AgVF₆ [C2/m, No. 12] by hybrid DFT (HSE06) => calculated band gap 2.1 eV
CoNiPt₂Se₈ [P1, No. 1] by SOGGA => calculated band gap 0.0 eV
Be₂ZnCd₂SSe₄ [Cm, No. 8] by hybrid DFT (HSE06) => calculated band gap 2.6 eV
Zr₃PtPd₂Al₃ [P-62m, No. 189] by DFT (r2SCAN) => calculated band gap 0.0 eV
HfZrSi2O8 [I-4m2] by HSEsol => calculated band gap 6.5 eV
Pb₅S₂Se₃ [Immm, No. 71] by DFT (r2SCAN) => calculated band gap 0.7 eV
Ca₆SeTe₅ [C2/m, No. 12] by SOGGA11 => calculated band gap 1.6 eV
Hg3ZnSe2Te2 [R3m], (11-20) surface, 6.6 Å film by HISS => calculated band gap 1.9 eV
RaTe [Fm-3m] by HSEsol+SOC => calculated band gap 2.1 eV
PdPtSb₂(10-10) slab [P-3m1, No. 164], 3.6 Å slab by hybrid DFT (HSE06) => calculated band gap 0.0 eV
ZrTaSn₂Se₈ [P2/m, No. 10] by HSE06+D3(BJ) => calculated band gap 0.0 eV
PbCdBr₂I₂ [C2/m, No. 12], two-dimensional structure, N = 3 layers by rVV10 => calculated band gap 2.2 eV
Rb₂HOCl(010) slab [P2₁/m, No. 11], 6.6 Å slab by HSE12s => calculated band gap 4.4 eV
TaPd [P4/nmm], (110) surface, 11.6 Å film by DFT (PBEsol) => calculated band gap 0.0 eV
Zn3Al5 [R-3m] by HISS => calculated band gap 0.0 eV
RhCu₂(0001) slab [P-3m1, No. 164], 18.8 Å slab by hybrid DFT (HSE06) => calculated band gap 0.0 eV